Relaxed structures from a DFT study of these cases:
- N on O's site with added H near the interface of amorphous Al2O3 on bixbyite In2O3(001)
- N on O's site near the interface of amorphous Al2O3 on bixbyite In2O3(001)

They can include metastable forms and reference structures, such as a clean host or a free molecule. Learned potentials proposed many of the starting structures, and made any amorphous part.

A periodic cell (Al44In48NO137, charge +4, net moment 1 μB), relaxed in HSE06:
230
Lattice="10.1571 0 0 0 10.1571 0 0 0 26.5713" pbc="T T T"
O 1.572 1.084 0.003
O 6.445 3.894 0.281
O 1.977 4.539 0.306
O 3.887 9.454 0.279
In 0.002 4.995 0.823
In 2.689 7.795 0.768
In 0.181 9.77 1.011
In 7.899 2.631 1.091
In 7.539 7.708 1.066
In 5.303 0.517 1.162
In 2.69 2.741 1.202
In 5.237 5.35 1.156
O 9.314 1.182 2.076
O 0.969 6.389 2.087
O 6.279 9.054 2.098
O 3.919 6.775 2.177
O 8.78 4.102 2.434
O 9.014 8.609 2.433
O 1.69 9.078 2.352
O 3.697 1.255 2.508
O 4.173 4.063 2.509
O 6.708 6.29 2.478
O 6.548 1.658 2.613
O 1.501 3.471 2.795
In 2.487 5.306 2.995
In 7.82 0.044 3.268
In 9.957 2.627 3.58
In 0.415 7.729 3.572
In 5.487 7.727 3.566
In 4.997 2.515 3.665
In 2.635 0.051 3.868
In 7.796 5.208 3.939
O 4.007 8.693 4.709
O 8.723 1.216 4.821
O 1.278 1.539 4.763
O 1.862 6.132 4.843
O 9.135 6.74 4.785
O 6.77 9.156 4.826
O 6.262 3.687 4.883
O 1.236 8.984 5.15
O 4.046 1.37 5.231
O 9.148 3.982 5.2
O 6.359 6.444 5.177
In 0.069 0.37 6.144
In 7.801 2.621 6.14
In 2.689 7.667 6.109
In 2.478 2.446 6.178
In 0.156 5.505 6.155
In 7.773 7.751 6.156
In 5.221 9.925 6.154
In 5.466 5.013 6.348
O 6.406 1.284 7.134
O 1.337 3.966 7.156
O 4.071 6.257 7.217
O 9.156 9.056 7.157
O 4.196 3.281 7.29
O 8.732 6.314 7.538
O 3.622 9.099 7.477
O 1.603 1.152 7.555
O 9.087 1.685 7.634
O 6.906 4.104 7.565
O 1.286 6.812 7.558
O 6.387 8.701 7.58
In 7.756 0.066 8.399
N 3.687 3.543 8.514
In 2.493 5.427 8.581
In 6.021 2.625 8.768
In 0.442 2.688 8.783
In 4.872 7.821 8.763
In 9.91 7.753 8.754
In 2.534 0.005 9.004
In 7.816 5.274 9.156
O 3.888 2.507 9.312
O 6.401 6.828 9.848
O 9.074 3.623 9.887
O 1.299 8.698 9.878
O 8.741 9.197 9.927
O 6.723 1.149 9.999
O 1.562 4.206 10.023
O 3.606 6.553 9.971
O 4.067 9.406 10.243
O 1.386 1.374 10.302
O 6.413 4.057 10.309
O 9.195 6.441 10.343
In 5.262 5.633 11.315
In 7.739 7.79 11.334
In 0.136 10.024 11.321
In 7.82 2.735 11.38
In 2.592 2.782 11.418
In 0.104 4.944 11.411
In 2.689 7.902 11.383
In 5.229 0.476 11.497
O 4.102 4.091 12.129
O 6.314 9.1 12.277
O 9.218 1.397 12.364
O 1.238 6.504 12.407
O 6.441 1.822 12.646
O 6.814 6.353 12.616
O 9.113 8.791 12.626
O 1.716 9.3 12.609
O 3.649 1.381 12.704
O 8.75 4.152 12.692
O 4.05 6.916 12.682
O 1.337 3.734 12.8
In 7.729 0.131 13.479
In 2.734 5.354 13.457
In 4.942 2.791 13.869
In 0.384 7.803 13.862
In 9.988 2.795 13.996
In 5.508 7.756 14.006
In 7.871 5.346 14.227
In 2.51 0.151 14.316
O 3.818 4.255 14.805
O 8.919 7.016 14.9
O 6.99 8.976 14.893
O 4.163 9.151 14.914
O 1.07 1.556 15.115
O 6.721 3.609 15.08
O 8.673 1.178 15.187
O 5.802 1.296 15.159
O 6.079 6.143 15.278
O 2.221 6.349 15.325
O 0.998 9.134 15.293
O 9.344 4.209 15.394
Al 7.245 2.042 15.798
Al 8.016 8.114 15.974
Al 4.768 0.212 16.053
Al 10.119 0.25 16.108
O 3.327 1.217 16.236
Al 6.052 4.74 16.307
Al 3.132 4.911 16.331
O 1.63 3.932 16.467
Al 1.913 2.148 16.778
Al 0.056 4.759 16.813
Al 1.786 7.144 16.863
O 9.142 9.096 16.932
O 4.653 4.065 17.148
O 0.174 6.483 17.276
O 7.051 7.618 17.348
O 7.496 4.879 17.41
O 7.319 2.109 17.549
O 5.633 9.986 17.503
O 0.627 1.12 17.555
O 3.051 6.126 17.692
O 1.477 8.527 17.949
Al 9.856 8.157 18.343
O 9.797 3.95 18.415
Al 7.488 6.32 18.416
O 2.437 2.825 18.53
Al 8.029 3.475 18.471
Al 5.881 8.434 18.468
Al 4.163 3.231 18.629
Al 6.519 0.876 18.702
O 4.197 8.193 18.917
Al 0.748 0.735 19.299
O 5.968 6.499 19.255
Al 2.601 8.762 19.283
O 5.001 1.817 19.379
Al 3.832 6.404 19.357
O 8.797 6.986 19.432
Al 1.121 3.591 19.509
O 6.844 9.441 19.543
O 9.764 9.529 19.615
O 6.913 3.928 19.729
O 4.234 4.573 19.746
O 2.442 0.279 19.767
O 7.712 1.476 20.007
O 2.212 7.27 20.119
O 0.298 2.186 20.241
Al 5.921 5.279 20.622
Al 8.234 9.882 20.633
O 1.842 4.723 20.67
Al 3.942 1.021 20.772
Al 6.519 2.57 20.928
O 4.389 6.347 21.214
Al 8.509 6.839 21.239
Al 1.554 6.326 21.432
Al 3.646 4.222 21.532
O 3.103 2.432 21.556
O 5.558 1.222 21.73
Al 9.343 2.295 21.671
O 7.269 5.73 21.71
O 5.464 3.931 21.812
O 7.852 8.424 21.768
O 3.738 9.49 21.775
O 9.164 0.55 22.026
O 10.01 6.181 21.958
O 7.805 2.981 22.106
Al 3.994 7.731 22.21
O 0.24 3.397 22.631
O 2.361 7.285 22.747
O 1.478 0.958 22.987
Al 1.929 2.817 22.962
Al 6.914 4.233 23.074
O 2.857 4.447 23.141
Al 2.931 0 23.18
Al 6.903 8.345 23.299
Al 0.001 0.047 23.381
Al 9.957 4.992 23.363
Al 5.704 1.207 23.472
O 5.203 7.755 23.522
O 0.121 8.535 23.908
O 6.864 10.04 23.973
O 4.081 0.935 24.125
O 8.417 4.732 24.118
O 6.161 2.73 24.193
O 6.079 5.367 24.174
O 7.93 7.438 24.382
Al 1.743 7.637 24.437
O 0.879 5.825 24.541
O 2.508 9.29 24.607
O 9.484 0.991 24.788
O 1.727 3.016 24.756
Al 4.852 6.403 24.888
Al 2.429 4.777 25.065
Al 7.483 5.875 25.151
Al 7.905 0.321 25.346
Al 9.441 7.794 25.34
O 3.139 6.788 25.353
Al 0.46 2.156 25.583
Al 5.307 3.233 25.635
Al 3.202 0.45 25.705
O 4.212 4.634 25.667
O 6.06 6.732 26.279
O 0.862 8.047 26.292
O 8.596 9.124 26.298
O 6.947 1.129 26.516
O 4.207 1.978 26.456
O 9.587 3.169 26.534
O 8.769 6.347 26.456

A periodic cell (Al44In48O138), relaxed in r2SCAN:
230
Lattice="10.1571 0 0 0 10.1571 0 0 0 26.5713" pbc="T T T"
O 6.513 3.971 0.148
O 1.964 4.517 0.196
O 3.87 9.4 0.282
In 2.645 7.709 0.871
In 0.076 4.927 0.99
In 0.191 9.774 1.042
In 7.872 2.643 1.101
In 7.577 7.691 1.113
In 5.269 0.502 1.202
In 2.701 2.777 1.187
In 5.278 5.362 1.188
O 9.284 1.187 2.061
O 1.147 6.396 2.106
O 6.298 9.053 2.101
O 3.968 6.754 2.242
O 4.174 4.003 2.349
O 8.731 4.112 2.443
O 9.051 8.603 2.437
O 1.704 9.097 2.361
O 3.656 1.282 2.479
O 6.737 6.286 2.483
O 6.508 1.681 2.591
O 1.346 3.582 2.624
In 7.816 0.066 3.302
In 2.587 5.234 3.251
In 9.921 2.648 3.621
In 0.465 7.724 3.622
In 5.481 7.728 3.614
In 4.962 2.566 3.716
In 2.648 0.091 3.911
In 7.785 5.213 4.003
O 1.27 1.606 4.717
O 3.993 8.705 4.721
O 8.694 1.254 4.849
O 6.354 3.704 4.831
O 9.104 6.787 4.785
O 6.761 9.184 4.835
O 1.752 6.285 4.882
O 4.05 1.331 5.206
O 9.174 4.005 5.236
O 6.358 6.471 5.195
O 1.23 9.066 5.175
In 2.488 2.662 6.069
In 0.114 0.455 6.19
In 7.753 2.674 6.221
In 0.122 5.569 6.207
In 2.675 7.771 6.18
In 7.763 7.797 6.189
In 5.213 9.977 6.193
In 5.38 5.015 6.303
O 4.213 3.384 7.067
O 6.341 1.343 7.212
O 1.283 4.072 7.218
O 4.076 6.42 7.191
O 9.171 9.11 7.178
O 1.694 1.279 7.535
O 3.636 9.2 7.525
O 9.112 1.723 7.629
O 6.83 4.112 7.604
O 8.717 6.359 7.555
O 1.292 6.875 7.611
O 6.403 8.741 7.611
In 7.757 0.148 8.407
O 4.026 3.911 8.444
In 2.534 5.401 8.52
In 0.494 2.705 8.762
In 4.865 7.802 8.757
In 9.932 7.8 8.775
In 5.688 2.653 8.874
In 2.691 0.177 9.084
In 7.797 5.249 9.13
O 6.419 6.827 9.847
O 9.128 3.657 9.892
O 1.335 8.771 9.89
O 8.727 9.211 9.949
O 6.856 1.245 9.999
O 4.054 1.692 9.959
O 1.668 4.164 10.027
O 3.622 6.441 10.002
O 1.272 1.377 10.335
O 4.1 9.159 10.316
O 6.432 4.069 10.378
O 9.205 6.443 10.351
In 2.698 2.703 11.327
In 7.832 2.712 11.327
In 0.143 4.893 11.345
In 5.261 5.622 11.286
In 7.732 7.796 11.3
In 2.694 7.861 11.33
In 0.135 10.011 11.305
In 5.198 0.519 11.361
O 4.146 4.054 12.171
O 6.293 9.132 12.255
O 9.222 1.382 12.405
O 1.244 6.452 12.363
O 6.817 6.372 12.63
O 6.443 1.815 12.651
O 8.785 4.131 12.69
O 4.041 6.895 12.707
O 9.108 8.778 12.654
O 1.688 9.223 12.674
O 1.395 3.657 12.787
O 3.629 1.334 12.863
In 7.697 0.143 13.437
In 2.747 5.292 13.397
In 4.942 2.776 13.842
In 0.415 7.758 13.819
In 10.02 2.758 13.958
In 5.518 7.766 13.95
In 7.895 5.334 14.186
In 2.557 0.106 14.293
O 3.905 4.334 14.835
O 8.941 7.003 14.912
O 6.982 8.99 14.89
O 4.157 9.088 15.017
O 1.08 1.45 15.127
O 6.741 3.602 15.073
O 8.693 1.144 15.211
O 5.802 1.297 15.197
O 6.13 6.185 15.286
O 2.127 6.316 15.252
O 9.374 4.186 15.395
O 1.116 8.942 15.449
Al 7.268 2.031 15.785
Al 7.999 8.101 15.948
Al 4.772 0.208 16.077
Al 10.143 0.203 16.115
Al 6.008 4.743 16.241
O 3.347 1.216 16.329
Al 3.104 4.987 16.299
O 1.655 3.924 16.46
Al 1.73 7.365 16.667
Al 1.912 2.133 16.781
Al 0.098 4.806 16.774
O 9.133 9.079 16.928
O 4.642 4.098 17.162
O 0.195 6.535 17.258
O 7.467 4.888 17.374
O 7.047 7.642 17.352
O 7.338 2.102 17.549
O 5.646 9.985 17.524
O 0.606 1.118 17.561
O 3.047 6.257 17.595
O 1.448 8.581 17.994
Al 9.852 8.123 18.34
Al 8.022 3.51 18.419
O 9.795 3.985 18.386
Al 7.463 6.318 18.384
O 2.419 2.814 18.537
Al 5.869 8.432 18.475
Al 4.145 3.223 18.598
Al 6.536 0.87 18.702
O 4.188 8.222 18.953
O 5.944 6.499 19.229
Al 0.726 0.707 19.292
Al 3.797 6.415 19.299
Al 2.581 8.759 19.308
O 5.005 1.824 19.378
O 8.774 6.96 19.42
Al 1.09 3.584 19.485
O 6.829 9.426 19.567
O 9.734 9.507 19.629
O 6.905 3.922 19.7
O 4.199 4.581 19.709
O 2.424 0.283 19.782
O 7.704 1.455 20.024
O 2.186 7.247 20.108
O 0.266 2.173 20.213
O 1.814 4.715 20.634
Al 5.897 5.28 20.598
Al 8.215 9.86 20.656
Al 3.934 1.006 20.766
Al 6.493 2.564 20.907
O 4.377 6.346 21.192
Al 8.498 6.819 21.228
Al 1.548 6.307 21.443
O 3.091 2.425 21.524
Al 3.621 4.215 21.493
Al 9.306 2.279 21.642
O 5.55 1.205 21.723
O 7.252 5.714 21.68
O 5.437 3.923 21.774
O 7.847 8.398 21.781
O 3.731 9.475 21.756
O 9.993 6.16 21.939
O 9.14 0.54 22.031
O 7.779 2.98 22.08
Al 3.995 7.718 22.214
O 0.213 3.387 22.578
O 2.348 7.296 22.737
O 1.464 0.93 22.927
Al 1.898 2.798 22.918
Al 6.897 4.216 23.073
O 2.806 4.458 23.073
Al 2.915 10.135 23.17
Al 6.912 8.299 23.332
Al 10.145 0.036 23.389
Al 9.934 4.971 23.358
Al 5.705 1.171 23.47
O 5.199 7.75 23.517
O 0.093 8.522 23.903
O 6.877 10.012 23.971
O 4.079 0.9 24.101
O 6.146 2.719 24.149
O 8.403 4.682 24.114
O 6.088 5.38 24.135
O 7.934 7.367 24.395
O 0.867 5.824 24.484
Al 1.731 7.626 24.463
O 2.488 9.281 24.594
O 1.7 2.991 24.69
O 9.475 0.999 24.773
Al 4.839 6.354 24.899
Al 2.413 4.772 25.023
Al 7.473 5.794 25.219
O 3.13 6.759 25.323
Al 7.906 0.314 25.365
Al 9.434 7.747 25.361
Al 0.455 2.162 25.594
Al 5.308 3.208 25.616
O 4.204 4.593 25.556
Al 3.199 0.414 25.72
O 6.048 6.716 26.267
O 0.869 8.014 26.265
O 8.595 9.109 26.288
O 4.213 1.953 26.415
O 1.57 1.067 26.538
O 6.911 1.149 26.482
O 9.574 3.171 26.53
O 8.789 6.307 26.488

A periodic cell (Al44HIn48NO137, charge +6), relaxed in r2SCAN:
231
Lattice="10.1571 0 0 0 10.1571 0 0 0 26.5713" pbc="T T T"
O 1.597 1.107 0.005
O 6.529 4.014 0.172
O 2.017 4.578 0.333
O 3.904 9.494 0.282
In 0.021 5.075 0.711
In 2.695 7.827 0.722
In 0.156 9.8 0.933
In 7.921 2.705 1.038
In 7.506 7.769 1.015
In 5.32 0.588 1.142
In 5.234 5.4 1.109
In 2.706 2.768 1.196
O 9.325 1.231 2.037
O 0.963 6.412 2.052
O 6.281 9.132 2.079
O 3.917 6.849 2.189
O 1.665 9.096 2.275
O 8.822 4.167 2.388
O 6.695 6.353 2.433
O 8.987 8.662 2.386
O 4.206 4.114 2.453
O 3.729 1.295 2.562
O 6.56 1.764 2.588
O 1.605 3.458 2.896
In 2.498 5.347 2.948
In 7.818 0.119 3.223
In 9.957 2.685 3.52
In 0.38 7.766 3.493
In 5.455 7.821 3.514
In 5.008 2.611 3.661
In 2.553 0.079 3.762
In 7.823 5.288 3.856
O 1.245 1.523 4.712
O 3.992 8.878 4.677
O 8.707 1.289 4.797
O 6.324 3.801 4.836
O 1.87 6.165 4.819
O 9.11 6.819 4.75
O 6.745 9.287 4.818
O 6.359 6.585 5.105
O 1.187 9.014 5.082
O 9.188 4.04 5.182
O 4.12 1.752 5.436
In 2.677 7.76 6.009
In 0.03 0.391 6.095
In 2.352 2.558 6.078
In 7.8 2.695 6.105
In 0.136 5.6 6.097
In 7.755 7.856 6.108
In 5.197 10.05 6.141
In 5.521 5.138 6.243
O 6.377 1.387 7.144
O 4.068 6.296 7.082
O 1.381 4.047 7.183
O 9.136 9.113 7.16
O 3.606 9.137 7.446
O 1.562 1.187 7.517
O 6.857 4.179 7.534
O 8.701 6.359 7.505
O 1.248 6.939 7.471
O 9.054 1.75 7.623
O 6.371 8.789 7.565
In 7.745 0.125 8.399
O 4.014 3.741 8.38
In 2.51 5.568 8.391
In 9.858 7.777 8.739
In 0.442 2.675 8.76
In 6.035 2.703 8.78
N 3.295 2.798 8.813
In 4.892 7.896 8.754
In 2.478 10.115 8.964
In 7.805 5.308 9.13
O 3.98 1.818 9.204
O 6.375 6.83 9.825
O 9.135 3.648 9.903
O 3.592 6.601 9.861
O 1.248 8.697 9.887
O 8.685 9.203 9.937
O 6.752 1.202 10.021
O 1.613 4.495 10.004
O 1.338 1.381 10.324
O 6.43 4.067 10.344
O 9.152 6.459 10.338
O 4.031 9.381 10.271
H 2.453 4.505 10.593
In 5.198 5.607 11.255
In 0.063 9.971 11.339
In 7.798 2.698 11.409
In 10.155 4.949 11.437
In 7.691 7.762 11.353
In 2.672 7.89 11.356
In 5.247 0.454 11.48
O 3.63 4.172 11.594
In 2.442 2.441 11.765
O 1.194 6.482 12.342
O 6.28 9.067 12.301
O 9.171 1.35 12.397
O 6.755 6.287 12.605
O 4.027 6.857 12.636
O 1.687 9.277 12.625
O 6.363 1.825 12.684
O 8.691 4.102 12.717
O 9.08 8.74 12.658
O 1.203 3.674 12.814
O 3.697 1.248 12.875
In 2.674 5.302 13.354
In 7.673 0.076 13.546
In 0.365 7.722 13.856
In 5.501 7.643 14.019
In 9.942 2.692 14.074
In 4.953 2.568 14.171
In 7.827 5.271 14.243
In 2.55 10.136 14.382
O 3.773 4.158 14.642
O 8.918 6.924 14.896
O 6.999 8.839 14.905
O 4.181 9 15.012
O 1.112 1.394 15.092
O 5.964 1.074 15.221
O 8.738 1.086 15.219
O 6.718 3.488 15.167
O 2.228 6.283 15.22
O 6.047 6.023 15.28
O 9.305 4.125 15.43
O 1.1 8.898 15.41
Al 7.339 1.954 15.875
Al 8.05 8.032 16.006
Al 4.829 0.07 16.119
Al 0.031 0.139 16.152
O 3.446 1.226 16.159
Al 3.116 4.886 16.24
O 1.637 3.857 16.37
Al 6.103 4.681 16.382
Al 1.758 7.216 16.718
Al 1.969 2.102 16.762
Al 0.084 4.723 16.803
O 9.172 9.036 16.948
O 4.621 4.009 17.057
O 0.187 6.463 17.213
O 7.54 4.819 17.446
O 7.088 7.534 17.363
O 0.692 1.071 17.548
O 7.357 2.038 17.6
O 2.974 6.095 17.609
O 5.623 9.876 17.596
O 1.513 8.518 17.946
O 9.843 3.92 18.41
Al 7.611 6.273 18.447
Al 9.92 8.118 18.388
O 2.461 2.811 18.489
Al 8.08 3.404 18.525
Al 4.187 3.207 18.591
Al 5.924 8.296 18.577
Al 6.529 0.807 18.746
O 4.201 8.048 18.951
Al 0.785 0.716 19.311
Al 3.611 6.311 19.344
Al 2.637 8.744 19.279
O 5.021 1.802 19.355
O 6.173 6.556 19.376
Al 1.157 3.572 19.502
O 8.918 6.941 19.463
O 6.883 9.396 19.587
O 9.801 9.518 19.626
O 2.492 0.274 19.739
O 6.947 3.92 19.742
O 4.277 4.582 19.661
O 7.739 1.465 20.02
O 2.128 7.272 20.113
O 0.332 2.174 20.244
O 1.892 4.751 20.614
Al 5.944 5.289 20.612
Al 8.275 9.86 20.654
Al 3.954 1.029 20.76
Al 6.54 2.566 20.933
O 4.32 6.281 21.201
Al 8.524 6.81 21.263
O 3.117 2.459 21.523
Al 3.675 4.26 21.522
Al 1.535 6.317 21.456
O 5.565 1.216 21.714
Al 9.364 2.289 21.676
O 5.472 3.927 21.787
O 7.278 5.706 21.758
O 7.893 8.405 21.78
O 3.745 9.473 21.755
O 9.184 0.546 22.033
O 10.011 6.139 21.998
O 7.826 2.975 22.111
Al 3.989 7.711 22.178
O 0.267 3.384 22.642
O 2.354 7.291 22.75
O 1.509 0.957 22.97
Al 1.967 2.815 22.953
Al 6.926 4.239 23.059
O 2.862 4.472 23.128
Al 2.949 10.134 23.174
Al 6.912 8.338 23.284
Al 0.031 0.045 23.374
Al 9.949 4.959 23.396
Al 5.711 1.203 23.455
O 5.201 7.753 23.486
O 0.115 8.525 23.883
O 6.87 10.039 23.954
O 4.09 0.934 24.114
O 6.171 2.73 24.165
O 8.408 4.699 24.15
O 6.053 5.356 24.167
O 7.91 7.4 24.366
Al 1.728 7.649 24.435
O 0.868 5.798 24.583
O 2.499 9.3 24.62
O 9.517 1.001 24.782
O 1.785 3.018 24.761
Al 4.85 6.447 24.848
Al 2.45 4.787 25.054
Al 7.457 5.835 25.174
Al 7.911 0.363 25.309
O 3.135 6.804 25.336
Al 9.41 7.792 25.301
Al 0.492 2.171 25.562
Al 5.339 3.278 25.597
Al 3.215 0.473 25.692
O 4.216 4.654 25.671
O 6.027 6.795 26.247
O 8.578 9.145 26.247
O 0.839 8.038 26.263
O 8.739 6.376 26.448
O 6.971 1.184 26.491
O 4.238 2.022 26.453
O 9.635 3.205 26.505

A periodic cell (Al44HIn48NO137, charge +6), relaxed in r2SCAN:
231
Lattice="10.1571 0 0 0 10.1571 0 0 0 26.5713" pbc="T T T"
O 1.601 1.083 0.005
O 6.551 3.992 0.173
O 3.919 9.452 0.264
O 2.035 4.579 0.364
In 0.023 5.061 0.737
In 2.705 7.805 0.729
In 7.515 7.738 1.035
In 0.177 9.781 0.952
In 5.333 0.535 1.138
In 7.938 2.676 1.06
In 5.237 5.363 1.104
In 2.708 2.727 1.198
O 9.346 1.2 2.051
O 0.939 6.367 2.122
O 6.279 9.083 2.101
O 3.921 6.799 2.168
O 1.691 9.066 2.309
O 8.833 4.111 2.437
O 6.709 6.297 2.445
O 9.001 8.636 2.392
O 3.736 1.24 2.513
O 4.228 4.066 2.458
O 6.595 1.71 2.584
O 1.635 3.404 2.919
In 2.514 5.302 2.936
In 7.834 0.075 3.24
In 5.479 7.73 3.53
In 0.384 7.771 3.515
In 5.033 2.539 3.63
In 9.998 2.629 3.558
In 2.658 10.156 3.808
In 7.797 5.211 3.892
O 1.286 1.426 4.74
O 9.113 6.781 4.745
O 4.017 8.698 4.714
O 8.746 1.233 4.813
O 6.786 9.186 4.813
O 6.285 3.702 4.886
O 1.981 6.043 4.887
O 6.362 6.471 5.148
O 1.227 8.921 5.15
O 4.146 1.382 5.235
O 9.194 3.995 5.236
H 2.162 4.896 5.886
In 0.07 0.346 6.136
In 2.547 2.36 6.057
In 7.815 2.617 6.123
In 0.038 5.608 6.141
In 2.703 7.661 6.103
In 7.757 7.789 6.133
In 5.247 9.912 6.152
In 5.513 5.049 6.338
O 1.864 4.235 6.623
O 6.454 1.259 7.139
O 9.171 9.047 7.178
O 4.091 6.229 7.251
O 4.309 3.178 7.493
O 8.678 6.33 7.535
O 1.251 6.769 7.55
O 3.603 9.094 7.477
O 1.647 1.29 7.607
O 9.109 1.663 7.644
O 6.934 4.1 7.554
O 6.377 8.681 7.586
In 7.752 0.017 8.435
N 3.594 3.363 8.555
In 2.505 5.435 8.592
In 6.123 2.591 8.784
In 9.895 7.729 8.787
In 4.878 7.817 8.802
In 0.351 2.513 8.966
In 2.514 10.115 9.006
In 7.774 5.275 9.177
O 3.883 2.538 9.472
O 8.99 3.57 9.917
O 1.472 4.136 9.881
O 6.394 6.822 9.88
O 1.299 8.655 9.889
O 6.714 1.092 10.032
O 3.605 6.509 9.989
O 8.743 9.166 9.97
O 6.361 4.037 10.312
O 9.177 6.402 10.342
O 4.057 9.377 10.254
O 1.399 1.286 10.38
In 0.069 4.902 11.411
In 5.25 5.607 11.361
In 7.74 7.752 11.396
In 2.683 7.874 11.411
In 0.121 9.946 11.41
In 5.208 0.436 11.547
In 2.57 2.698 11.517
In 7.771 2.714 11.452
O 4.061 4.05 12.132
O 1.226 6.46 12.335
O 6.301 9.059 12.314
O 9.197 1.358 12.383
O 6.81 6.303 12.642
O 6.395 1.798 12.684
O 8.728 4.124 12.721
O 4.048 6.895 12.699
O 9.121 8.721 12.704
O 1.708 9.235 12.683
O 3.628 1.322 12.773
O 1.285 3.698 12.788
In 2.699 5.33 13.44
In 7.716 0.096 13.529
In 4.917 2.769 13.949
In 0.436 7.689 13.943
In 9.958 2.755 14.049
In 5.49 7.727 14.06
In 7.859 5.323 14.273
In 2.513 0.099 14.379
O 3.781 4.276 14.811
O 8.901 6.998 14.938
O 6.968 8.955 14.938
O 4.145 9.094 14.997
O 1.059 1.484 15.13
O 6.7 3.585 15.109
O 8.674 1.16 15.209
O 5.804 1.252 15.179
O 2.062 6.391 15.215
O 6.053 6.117 15.303
O 9.341 4.204 15.423
O 1.069 9.008 15.444
Al 7.239 2.018 15.826
Al 8.012 8.106 16.015
Al 4.765 0.189 16.1
Al 10.134 0.213 16.167
O 3.333 1.226 16.258
Al 6.046 4.729 16.348
Al 3.105 4.931 16.342
O 1.62 3.937 16.463
Al 1.909 2.154 16.813
Al 0.06 4.798 16.834
Al 1.735 7.31 16.752
O 9.125 9.1 16.972
O 4.621 4.07 17.149
O 0.175 6.532 17.281
O 7.5 4.871 17.42
O 7.044 7.605 17.373
O 5.637 9.973 17.537
O 0.613 1.135 17.584
O 7.313 2.107 17.567
O 3.037 6.232 17.588
O 1.454 8.58 17.998
O 9.802 3.973 18.433
Al 7.489 6.306 18.438
Al 9.856 8.145 18.389
O 2.425 2.835 18.541
Al 8.04 3.466 18.493
Al 5.879 8.417 18.509
Al 4.152 3.231 18.633
Al 6.521 0.868 18.721
O 4.187 8.206 18.954
Al 0.735 0.734 19.328
Al 3.791 6.417 19.319
O 5.965 6.515 19.271
Al 2.591 8.78 19.314
O 5.004 1.833 19.387
Al 1.109 3.596 19.529
O 8.796 6.969 19.464
O 6.838 9.439 19.579
O 6.911 3.956 19.736
O 4.204 4.598 19.72
O 9.753 9.528 19.657
O 2.438 0.304 19.79
O 7.715 1.492 20.008
O 2.189 7.26 20.115
O 0.293 2.193 20.269
Al 5.894 5.293 20.62
O 1.828 4.721 20.701
Al 8.226 9.889 20.657
Al 3.933 1.034 20.774
Al 6.509 2.577 20.92
O 4.366 6.333 21.225
Al 8.497 6.837 21.263
Al 1.522 6.33 21.434
Al 3.631 4.254 21.535
O 3.102 2.45 21.568
O 5.558 1.217 21.724
Al 9.34 2.305 21.694
O 7.239 5.735 21.741
O 5.445 3.932 21.799
O 7.852 8.425 21.788
O 3.726 9.487 21.772
O 9.987 6.168 21.994
O 9.142 0.563 22.052
O 7.8 3 22.096
Al 3.973 7.733 22.192
O 0.24 3.383 22.689
O 2.337 7.285 22.75
O 1.48 0.962 23.006
Al 1.947 2.821 22.979
Al 6.891 4.231 23.059
O 2.866 4.468 23.167
Al 2.925 10.147 23.183
Al 6.896 8.349 23.301
Al 0 0.048 23.381
Al 9.93 4.977 23.392
Al 5.701 1.204 23.459
O 5.182 7.779 23.517
O 0.103 8.529 23.904
O 6.859 10.042 23.975
O 4.081 0.93 24.124
O 8.38 4.712 24.137
O 6.162 2.734 24.169
O 6.026 5.371 24.161
O 7.897 7.4 24.378
Al 1.718 7.637 24.431
O 0.849 5.804 24.591
O 2.501 9.28 24.62
O 9.503 0.995 24.803
O 1.785 3.019 24.792
Al 4.846 6.482 24.853
Al 2.456 4.786 25.06
Al 7.445 5.831 25.184
Al 7.908 0.346 25.328
O 3.125 6.773 25.336
Al 9.406 7.781 25.315
Al 0.49 2.157 25.57
Al 5.345 3.234 25.624
Al 3.22 0.448 25.695
O 4.231 4.625 25.695
O 6.029 6.78 26.257
O 0.84 8.02 26.29
O 8.577 9.13 26.269
O 6.965 1.181 26.496
O 4.245 1.989 26.46
O 9.646 3.197 26.525
O 8.739 6.356 26.457
